Calculated properties

compound & system & theory & remark & result \\
\hline
amorphous InGaZnO4 with 6.9 OH per nm² & band of the O-H stretch of weakly hydrogen-bonded OH bonded to two Zn (one mode per cell) at the reacting site after the step O-H* + HfCl4 → O-HfCl3* + HCl, 1.2 nm² cell & rev-vdW-DF2 & not checked against measurements; one small patch, and a learned potential made the glass; the product may have lower forms & infrared intensity I_⊥ (per cell, field perpendicular to the surface plane) 61 km/mol \\
α-cristobalite SiO₂(101) with a single-silanol density of 4.9 nm⁻² & band of the skeletal bend at CH bonded to two C and Ir (mixed with the antisymmetric Ir-C stretch of CH bonded to two C and Ir; the 2nd highest in wavenumber of 4 such; 2 modes per cell) at the reacting site after the step O-H* + Ir(MeCp)(chd) → O-Ir(chd)* + MeCpH (chd = 1,3-cyclohexadiene), 1.6 nm² surface cell & GGA-PBEsol & not checked against measurements; the product may have lower forms; less sure, as it couples to atoms that were held & infrared intensity I_⊥ (per cell, field perpendicular to the surface plane) 0.1 km/mol \\
otherwise H-covered Ge(110) & band of the Ge-H stretch of GeH bonded to three Ge (one mode per cell) beside the reacting site before the step SiH2Cl2(g) → SiHCl2* + H* (at two bonded surface atoms (bare Ge and bare Ge)), 1.4 nm² cell & r2SCAN+rVV10 & not checked against measurements & infrared intensity I_⊥ (per cell, field perpendicular to the surface plane) 17 km/mol \\
O/Ru(0001) at θ = 1/4 ML, hcp hollow sites, (2×2) & band of the bend of CH bonded to two C and Pt (the 4th highest in wavenumber of 5 such; 3 modes per cell) at the reacting site after the step Pt(MeCp)Me3 → C9H15Pt* + H* (Pt(MeCp)Me3 dissociates at a C-H bond of the ring's methyl), 1.0 nm² surface cell & r2SCAN+rVV10 & not checked against measurements; the product may have lower forms & infrared intensity I_⊥ (per cell, field perpendicular to the surface plane) 4.9 km/mol \\
OH-terminated α-Al₂O₃(0001) with 15.3 bridging OH nm⁻² & band of the antisymmetric C-H stretch of CH3 bonded to C (4 modes per cell) at the reacting site after the step Ru(dmbd)(CO)3 → Ru(dmbd)(CO)2* + CO (dmbd = 2,3-dimethylbutadiene), 1.4 nm² surface cell & r2SCAN+rVV10 & not checked against measurements; the product may have lower forms & infrared intensity I_⊥ (per cell, field perpendicular to the surface plane) 6.8 km/mol \\
La₂O₃(0001) (hexagonal, hydroxylated, 10.0 OH/nm²) & band of the Mo-O stretch of O bonded to Mo (one mode per cell) at the reacting site after the step O-H* + MoO2Cl2 → O-MoO2Cl* + HCl, 1.2 nm² surface cell & GGA-PBEsol & not checked against measurements; one of several forms of this termination; the product may have lower forms; rough, from few k-points & in-plane IR intensity per cell (x + y) 68 km/mol \\
p(2×2)-O on Ir(111) at a quarter monolayer in fcc hollows & band of the bend of CH bonded to two C, Ir and Pt (mixed with the C-C stretch of CH bonded to two C and Pt; C-C stretch of CH2 bonded to C and Ir; the highest in wavenumber of 4 such; one mode per cell) at the reacting site after the step Pt(MeCp)Me3 → C9H15Pt* + H* (Pt(MeCp)Me3 dissociates at a C-H bond of the ring's methyl), 1.0 nm² surface cell & GGA-PBEsol & not checked against measurements; the product may have lower forms & infrared intensity I_⊥ (per cell, field perpendicular to the surface plane) 1.6 km/mol \\
(2×1)-reconstructed Si(100) surface with each dimer atom capped by a single H & band of the Hf-N stretch of N bonded to two C and Hf (mixed with the rock of CH3 bonded to C; 3 modes per cell) at the reacting site after the step Si-H* + Hf(NEtMe)4 → Si-Hf(NEtMe)3* + HNEtMe, 1.2 nm² surface cell & r2SCAN+rVV10 & not checked against measurements; the product may have lower forms & infrared intensity I_⊥ (per cell, field perpendicular to the surface plane) 2.8 km/mol \\
clean Mo(110) surface & band of the skeletal bend at CH bonded to two C and two Mo (mixed with the skeletal bend at C bonded to two C, Mo and N; the higher in wavenumber of 2 such; one mode per cell) at the reacting site after the step aniline → NHPh* + H* (aniline dissociates at a bond to H), 1.1 nm² surface cell & rev-vdW-DF2 & not checked against measurements; the product may have lower forms & infrared intensity I_⊥ (per cell, field perpendicular to the surface plane) 0.8 km/mol \\
GaAs(110), with one OH on each top Ga and one H on each top As & band of the symmetric Mo-O stretch of O bonded to Mo (one mode per cell) at the reacting site after the step O-H* + MoO2Cl2 → O-MoO2Cl* + HCl, 1.4 nm² cell & GGA-PBEsol & not checked against measurements; the product may have lower forms & infrared intensity I_⊥ (per cell, field perpendicular to the surface plane) 20 km/mol \\
β-Si₃N₄(0001) covered with NH₂ (6.0 nm⁻²) and NH (6.0 nm⁻²) & band of the scissor of NH2 bonded to two Si (one mode per cell) at the reacting site before the step N-MoF5* + N2H4 → N-MoF4(NHNH2)* + HF (earlier: MoF6 binds at N-H and loses F as HF; one surface proton had also moved), 1.5 nm² surface cell & GGA-PBEsol & not checked against measurements; rough, from few k-points & in-plane IR intensity per cell (x + y) 98 km/mol \\
bare Rh(111) & band of the antisymmetric Rh-O stretch of O bonded to C and three Rh (mixed with the skeletal bend at Rh bonded to O and 9 Rh; the higher in wavenumber of 2 such; one mode per cell) at the reacting site before the step OMe* + H* → MeOH (earlier: MeOH dissociates at a bond to H), 1.0 nm² cell & GGA-PBEsol & not checked against measurements & infrared intensity I_⊥ (per cell, field perpendicular to the surface plane) 0.1 km/mol \\